PBE run on Ge2SiN4 (Imma) finished: lattice parameter a = 5.736 Å, cell length b = 5.765 Å, cell parameter along the c axis = 8.138 Å
PBEsol run on Ta2O5 (C2/m), substitutional fluorine on the oxygen site (site 2 of 3), 1 in 20 finished: lattice parameter a = 8.432 Å, cell length b = 6.870 Å, cell parameter along the c axis = 5.515 Å, average of the 2 shortest interatomic distances from the doping site = 2.050 Å, change in cell volume per atom = -1.905 %